Calculated properties

## TlCa3I8 (space group R-3m)
r2SCAN+rVV10 results
ε″ (interband, 0.5 eV): 0.00
ε″ (interband, 0.75 eV): 0.00
ε″ (interband, 1 eV): 0.08
ε″ (interband, 1.25 eV): 0.71
ε″ (interband, 1.5 eV): 1.5
ε″ (interband, 2 eV): 1.4

## orthorhombic ordered LaGe1.5Si0.5 (space group Pmm2)
r²SCAN results
ε″ (interband, 0.5 eV): 74
ε″ (interband, 0.75 eV): 41
ε″ (interband, 1 eV): 30
ε″ (interband, 1.25 eV): 28
ε″ (interband, 1.5 eV): 23
ε″ (interband, 2 eV): 15

## monoclinic La3Pt4Zn2 (space group C2/m)
r²SCAN results
ε″ (interband, 3 eV): 15
ε″ (interband, 5 eV): 7.4

## orthorhombic Ga4Mg4Sr3 (space group Immm)
r²SCAN results
ε″ (interband, 3 eV): 11
ε″ (interband, 5 eV): 3.5

## rhombohedral S8SnZr4 (space group R-3m)
r²SCAN results
ε″ (interband, 3 eV): 7.9
ε″ (interband, 5 eV): 6.0

## rhombohedral GaO2Sn (space group R-3m)
r²SCAN results
ε″ (interband, 0.5 eV): 13
ε″ (interband, 0.75 eV): 5.0
ε″ (interband, 1 eV): 2.0
ε″ (interband, 1.25 eV): 1.2
ε″ (interband, 1.5 eV): 1.0
ε″ (interband, 2 eV): 0.59

## MgNbPd2 (space group P4/mmm)
r²SCAN results
ε″ (interband, 3 eV): 13
ε″ (interband, 5 eV): 9.0

## cubic La7Y (space group Fm-3m)
r²SCAN results
ε″ (interband, 3 eV): 7.9
ε″ (interband, 5 eV): 2.8

## rhombohedral Al3Rh4Zr (space group R-3m)
r²SCAN results
ε″ (interband, 3 eV): 12
ε″ (interband, 5 eV): 10

## orthorhombic AlC3Sc3 (space group Pmma)
r²SCAN results
ε″ (interband, 3 eV): 9.7
ε″ (interband, 5 eV): 7.2

## cubic Mg6Pd16Si7 (space group Fm-3m)
r²SCAN results
ε″ (interband, 3 eV): 7.9
ε″ (interband, 5 eV): 5.6

## monoclinic AlCaIrZn (space group C2/m)
r²SCAN results
ε″ (interband, 0.5 eV): 68
ε″ (interband, 0.75 eV): 49
ε″ (interband, 1 eV): 29
ε″ (interband, 1.25 eV): 23
ε″ (interband, 1.5 eV): 20
ε″ (interband, 2 eV): 15

## tetragonal AgCa5Mg4 (space group P4/mmm)
r²SCAN results
ε″ (interband, 0.5 eV): 20
ε″ (interband, 0.75 eV): 6.2
ε″ (interband, 1 eV): 5.6
ε″ (interband, 1.25 eV): 9.7
ε″ (interband, 1.5 eV): 7.4
ε″ (interband, 2 eV): 7.9

## tetragonal Al11Ti5 (space group P4mm)
r²SCAN results
ε″ (interband, 0.5 eV): 58
ε″ (interband, 0.75 eV): 40
ε″ (interband, 1 eV): 31
ε″ (interband, 1.25 eV): 28
ε″ (interband, 1.5 eV): 32
ε″ (interband, 2 eV): 24

## hexagonal MgSc3 (space group P63/mmc)
r²SCAN results
ε″ (interband, 3 eV): 8.3
ε″ (interband, 5 eV): 3.6

## orthorhombic CV3 (space group Pmmn)
r²SCAN results
ε″ (interband, 0.5 eV): 53
ε″ (interband, 0.75 eV): 50
ε″ (interband, 1 eV): 46
ε″ (interband, 1.25 eV): 36
ε″ (interband, 1.5 eV): 33
ε″ (interband, 2 eV): 29